Calculated properties

With r2SCAN, we obtain for niobium aluminum carbide (Nb3Al3C) (Fd-3m) a permittivity at 633 nm (ε1) of 3.5 and a permittivity at 633 nm (ε2) of 23. Calculations on cesium mercury bromide (CsHgBr3) (Pm-3m) with r2SCAN+rVV10 yield a mean Bader basin volume (Cs) of 39.9 Å³, a mean Bader basin volume (Hg) of 20.5 Å³ and a mean Bader basin volume (Br) of 36.9 Å³. With r2SCAN + spin-orbit coupling, we obtain for FeTi3Te6 (R-3) a magnetic anisotropy constant of 2.49 MJ/m³, a magnetic anisotropy energy of 0.99 meV per magnetic atom and a spin magnetisation of 0.09 T. With r2SCAN, we obtain for intermetallic AuBi (Cmcm) an interband ε2 (3 eV) of 15 and an interband ε2 (5 eV) of 4.7.